DFT results

r²SCAN ΔSCF on r²SCAN+rVV10 geometries predicts that a surface O atom (bonded to Ga, and to Mo of the adsorbate; 1.0 Å above the adsorbate-free surface's top heavy atom) beside reacted MoF6 (split into F4Mo (on Ga and O) and 2 × F (on Ga)) on bare β-Ga2O3(010) (coverage 0.73 per nm²) (remark: its lab check passed, but had no case like this; the surface is metastable, as it has a lower form; other products may be lower) has an O 1s core-level shift excluding final-state screening, relative to the same line of the substrate of 2.58 eV.
r²SCAN ΔSCF predicts that interstitial Ir in alpha-quartz SiO2 [P3221] (charge +3, atom: O with 2 Si at 1.71 to 1.72 Å and 1 Ir at 2.14 Å, 2.1 Å from the defect) (remark: such values missed their lab check) has an O 1s BE shift due to initial-state effects, relative to the perfect lattice of 4.66 eV.
r²SCAN ΔSCF on r²SCAN+rVV10 geometries gives an O atom (in C3H8AlO2; bonded to H and Al) of the adsorbed product of the step O-AlMe(OiPr)* + H2O → O-Al(OH)(OiPr)* + CH4 (earlier: AlMe2(OiPr) monomer binds at O-H and loses Me as CH4) on hydroxylated α-Al2O3(0001) (15.3 bridging OH/nm²) (adsorbed at a surface density of 0.73 × 10¹⁴ per cm²) (remark: its lab check passed, but had no case like this; the product may have lower forms) an O 1s core-level shift excluding final-state screening, relative to the same line of the substrate of 0.07 eV and a core-hole screening contribution to the O 1s BE shift relative to the substrate signal of 1.00 eV.
PBEsol ΔSCF on HSE06 geometries gives an O atom (bonded to 1 H at 0.98 Å and 2 Al at 1.84 to 1.90 Å; bonded to the added H; 1.7 Å into the amorphous Al2O3 from the interface) at W on In's site with added H (charge +3; spin moment 1 μB; at the interface) in a stack of Al2O3 (amorphous) on In2O3(001) (bixbyite) (remark: atoms' shifts narrowly missed their lab check; one small model of the interface; includes a wider rearrangement of the stack; includes this model's interface dipole) an initial-state part of the O 1s shift (relative to the mean line inside the bixbyite In2O3 without the defect) of 1.75 eV and a final-state (screening) part of the O 1s shift (relative to the mean line inside the bixbyite In2O3 without the defect) of 1.54 eV.